Crystal  Space group  Functional  Remark  Result
CoNbO3  R-3  r²SCAN+rVV10  not the ground state  directional harmonic mean hole mass ⟨1/m<sub>h</sub>*⟩⁻¹ 2.838 m_e; largest atomic spin magnetic moment 2.112 μ_B
TiSnPtS<sub>6</sub> (titanium tin platinum sulfide)  P3m1  LDA  doubtful: the gap is so narrow that the bands may be inverted  directional harmonic mean hole mass ⟨1/m<sub>h</sub>*⟩⁻¹ 1.481 m_e
Zn<sub>4</sub>Se<sub>3</sub>Te  Cm  rev-vdW-DF2  -  directional harmonic mean hole mass ⟨1/m<sub>h</sub>*⟩⁻¹ 0.210 m_e
CdGe<sub>2</sub>O<sub>2</sub>Br<sub>2</sub>  C2/m  rVV10  -  directional harmonic mean hole mass ⟨1/m<sub>h</sub>*⟩⁻¹ 1.311 m_e; maximum zone-centre phonon frequency ω<sub>max</sub> of the modelled cell 474.2 cm-1
CaBaGeS4  P2_1/m, #11  r²SCAN+D3(BJ)-ATM  -  directional harmonic mean hole mass ⟨1/m<sub>h</sub>*⟩⁻¹ 0.748 m_e
Rb<sub>2</sub>SeCl<sub>4</sub>IBr  I4mm  PBEsol  doubtful  directional harmonic mean hole mass ⟨1/m<sub>h</sub>*⟩⁻¹ 1.115 m_e
Zn<sub>5</sub>Se<sub>4</sub>Te  Imm2  r2SCAN  -  directional harmonic mean hole mass ⟨1/m<sub>h</sub>*⟩⁻¹ 0.310 m_e; G<sub>Hill</sub> 28.98 GPa; aggregate Young's modulus Y (VRH) 75.12 GPa; ν<sub>VRH</sub> 0.296; aggregate compressional wave velocity V<sub>P</sub> 4.317 km s⁻¹; polycrystalline transverse sound velocity 2.323 km s⁻¹
RbNaSe (rubidium sodium selenide)  P4/nmm  r2SCAN  -  directional harmonic mean hole mass ⟨1/m<sub>h</sub>*⟩⁻¹ 1.259 m_e
MnHfCl<sub>6</sub> (manganese hafnium chloride)  R-3  PBEsol  doubtful  directional harmonic mean hole mass ⟨1/m<sub>h</sub>*⟩⁻¹ 1.160 m_e
Rb2LuGaBrCl5  P1  LDA  -  directional harmonic mean hole mass ⟨1/m<sub>h</sub>*⟩⁻¹ 0.736 m_e
SnSi4C5  R3m  r2SCAN  -  directional harmonic mean hole mass ⟨1/m<sub>h</sub>*⟩⁻¹ 0.582 m_e
AgSrAsO<sub>4</sub>  Cmcm  r2SCAN  -  directional harmonic mean hole mass ⟨1/m<sub>h</sub>*⟩⁻¹ 1.482 m_e
BeGePAs  Cc  HSEsol+SOC  -  directional harmonic mean hole mass ⟨1/m<sub>h</sub>*⟩⁻¹ 0.224 m_e; G<sub>Hill</sub> 66.18 GPa; aggregate Young's modulus Y (VRH) 159.1 GPa; ν<sub>VRH</sub> 0.202; aggregate compressional wave velocity V<sub>P</sub> 6.428 km s⁻¹; polycrystalline transverse sound velocity 3.927 km s⁻¹
CsAlTe<sub>2</sub> (cesium aluminum telluride)  C2/c  PBEsol  -  directional harmonic mean hole mass ⟨1/m<sub>h</sub>*⟩⁻¹ 0.774 m_e; G<sub>Hill</sub> 5.93 GPa; aggregate Young's modulus Y (VRH) 15.21 GPa; maximum zone-centre phonon frequency ω<sub>max</sub> of the modelled cell 353.3 cm-1; ν<sub>VRH</sub> 0.283; aggregate compressional wave velocity V<sub>P</sub> 2.120 km s⁻¹
LiC<sub>2</sub>S<sub>2</sub>  C2/m  PBEsol  -  directional harmonic mean hole mass ⟨1/m<sub>h</sub>*⟩⁻¹ 0.710 m_e; G<sub>Hill</sub> 6.80 GPa; aggregate Young's modulus Y (VRH) 18.24 GPa; ν<sub>VRH</sub> 0.341; aggregate compressional wave velocity V<sub>P</sub> 4.010 km s⁻¹
Na<sub>3</sub>HCl<sub>2</sub>  P-3m1  LDA  -  directional harmonic mean hole mass ⟨1/m<sub>h</sub>*⟩⁻¹ 1.936 m_e
SnSbAsO6  P312  SOGGA  -  directional harmonic mean hole mass ⟨1/m<sub>h</sub>*⟩⁻¹ 0.553 m_e; G<sub>Hill</sub> 47.42 GPa; aggregate Young's modulus Y (VRH) 124.9 GPa; C<sub>11</sub> 248.3 GPa; C<sub>12</sub> 125.0 GPa
Ba2Sr2P2O  I4/mmm  PBEsol  -  directional harmonic mean hole mass ⟨1/m<sub>h</sub>*⟩⁻¹ 0.262 m_e; G<sub>Hill</sub> 30.64 GPa; aggregate Young's modulus Y (VRH) 76.55 GPa; C<sub>11</sub> 109.6 GPa; C<sub>12</sub> 23.89 GPa
NaK<sub>2</sub>I<sub>2</sub>Br  Immm  TASK  doubtful  directional harmonic mean hole mass ⟨1/m<sub>h</sub>*⟩⁻¹ 2.296 m_e
AuCsICl  Cm  PBEsol  -  directional harmonic mean hole mass ⟨1/m<sub>h</sub>*⟩⁻¹ 1.527 m_e
Ti3Pt3GeSi2  Imm2  optB88-vdW  -  directional harmonic mean hole mass ⟨1/m<sub>h</sub>*⟩⁻¹ 0.729 m_e
Tl2MoO2S2  C2/c  PBEsol  -  directional harmonic mean hole mass ⟨1/m<sub>h</sub>*⟩⁻¹ 0.854 m_e; G<sub>Hill</sub> 5.19 GPa; aggregate Young's modulus Y (VRH) 14.12 GPa; ν<sub>VRH</sub> 0.359; aggregate compressional wave velocity V<sub>P</sub> 1.967 km s⁻¹
BiLi<sub>2</sub>RbBr<sub>3</sub>Cl<sub>3</sub>  P1  AM05  doubtful  directional harmonic mean hole mass ⟨1/m<sub>h</sub>*⟩⁻¹ 2.518 m_e
CsAcO<sub>2</sub> (cesium actinium oxide)  P6<sub>3</sub>/mmc  MVS  doubtful  directional harmonic mean hole mass ⟨1/m<sub>h</sub>*⟩⁻¹ 2.236 m_e